First-principles data

| formula | system | theory | remark | E$_{m}$(B_i) along [-101] [eV] | E$_{m}$(B_i) along [1-21] [eV] |
|---|---|---|---|---|---|
| interphase-boundary diffusion of B along coincidence-matched Rh(111)/Ta-terminated WC-prototype TaN(0001) | 16:13 heterointerface supercell, azimuthal angle 13.9°, misfit strain of 1.5% and 1.5% accommodated in TaN | DFT (r2SCAN) | this method missed its lab check; an idealized interface | 1.90 | 1.90 |